Ni3Si (Pm-3m), Os migration by the interstitial mechanism
functional: optB86b-vdW on r2SCAN geometries
remark: not checked against measurements; a lower path may be missing
migration barrier (within the (010) plane): 1.07 eV
migration barrier (in all three dimensions): 1.34 eV
solution energy at the highest saddle (against bulk Os): 5.59 eV

Mg_3 on ML 1T-HfS2, lowest form found, unreacted with the surface
functional: r2SCAN+rVV10
remark: this method missed its lab check; the program warned about an electronic state
energy to detach one atom as an isolated adatom: -0.11 eV

ferroelectric orthorhombic hafnium oxide, (Sc(Hf) + N(O)) complex, charge +1, spin 1/2, on the O site with 3 Hf at a mean 2.10 Å, about C1 symmetry, nucleus: Hf with 6 O at 2.04 to 2.21 Å and 1 N at 2.19 Å, 2.19 Å from the atom with the most spin
functional: r2SCAN on HSE06 geometries
remark: the electron may be partly the host's own; the isotropic part lacks core polarization
isotropic ¹⁷⁷Hf hyperfine coupling a: -18.5 MHz
axial ¹⁷⁷Hf hyperfine coupling b (A∥ = a + 2b): -0.42 MHz

SiH(NMe2)3 adsorbed on hydroxylated bixbyite In2O3(111), with 3.4 bridging OH per nm², coverage 0.56 per nm², intact
functional: rev-vdW-DF2//r2SCAN+rVV10
remark: not checked against measurements; at best metastable, as a reacted form is lower in r2SCAN+rVV10
adsorption energy (negative if bound): -1.06 eV

Ru2Al3 intermetallic (I4/mmm, No. 139), boron diffusing interstitially, in the fastest direction, within the (001) plane
functional: r2SCAN+rVV10 + harmonic transition-state theory on rescaled r2SCAN geometries and vibrations
remark: not checked against measurements
log10 of the diffusivity in m²/s (100 °C): -30.9
log10 of the diffusivity in m²/s (400 °C): -19.9
log10 of the diffusivity in m²/s (800 °C): -14.7
activation energy of diffusion (Arrhenius slope at 400 °C): 1.83 eV
log10 of the diffusion prefactor D0 in m²/s (400 °C): -6.1

N* on Mo(321) with 14.4 pre-adsorbed NH* per nm², 1.11 nm² cell
functional: rev-vdW-DF2
remark: the layer rearranges into a higher form than its reference, and a lower one may exist; the search may have missed a lower arrangement of the layer
shortest bond from adsorbate N to surface Mo: 2.02 Å

fluorinated α-Al2O3(0001) with 15.3 bridging F per nm², recoil ejection of AlF3 from the surface, kick along the outward normal to the group AlF3 as a whole with ligands that it shared with its neighbours, which has 3 Al-O and 3 F-Al bonds to the surface and whose Al lies 0.84 Å below the highest atom, 1.37 nm² cell at 0 K, one trajectory after a recoil of 6.572 eV
functional: r2SCAN molecular dynamics
remark: may be off, as the trajectory didn't conserve energy well
gain in potential energy (at 15.09 fs): 2.38 eV
gain in potential energy (at 37.54 fs): 4.36 eV
gain in potential energy (at 79.54 fs): 5.49 eV
gain in potential energy (at 145.54 fs): 5.53 eV
gain in potential energy (at 223.53 fs): 5.79 eV

clean Rh(111), ordered monolayer of the carboxylic acid C9H18O2 (R-COOH → RCOO* + ½ H2, R = octyl), 5.36 molecules per nm², 1 per cell
functional: rev-vdW-DF2
remark: not checked against measurements
reaction energy per molecule (from the uncoated surface and the gas, negative if favourable): -1.41 eV
reaction energy per area (from the uncoated surface and the gas, negative if favourable): -7.6 eV/nm²
work function of the uncoated surface: 5.46 eV

SiC (silicon carbide) (F-43m, No. 216), in compression along [110], other stresses relaxed
functional: RPBE
remark: not checked against measurements; in r2SCAN an instability sets in before the peak
ideal compressive strength (first peak of the true stress): 120.3 GPa
engineering compressive strain at the peak stress: 20 %

the aqueous equilibrium [Ge(C6H4O2)2(H2O)2] ⇌ [Ge(C6H4O2)2(OH)(H2O)]⁻ + H⁺, ligand, in any protonation state: catecholate
functional: ωB97M-V/SMD//B3LYP-D4 with 12 explicit outer waters
remark: this method missed its lab check; the method's mean absolute error on like measurements is 1.6 log units
pKa at 25 °C: 1.3
standard Gibbs energy of reaction at 25 °C: 7.5 kJ/mol

nitrogen-containing SiO2 on the ±(0001) surfaces of 4H-SiC, O atom (bonded to 1 H at 0.97 Å and 2 Si at 1.77 to 1.80 Å; bonded to the added H; 0.9 Å into the amorphous SiO2 from the interface at the Si face (0001) of 4H-SiC) at interstitial H (charge +1; 1.4 Å into the amorphous SiO2 from the interface at the Si face (0001) of 4H-SiC) in a stack
functional: r2SCAN ΔSCF on HSE06 geometries
remark: atoms' shifts narrowly missed their lab check; one small model of the interface
core-level O 1s binding-energy shift (relative to the same atom without the defect): 3.67 eV

F-43m InSb containing 4.5×10²⁰ cm⁻³ of S_Sb defects (3.12% of Sb sites), periodic array of neutral dopants, at the undoped r2SCAN+rVV10 lattice, no spin-orbit coupling
functional: DFT-r2SCAN
remark: the same calculation in HSE06 missed its lab check; the sampled k-points may miss some valleys
optical effective mass of the electrons: 0.183 m_e
unscreened plasma energy: 1.84 eV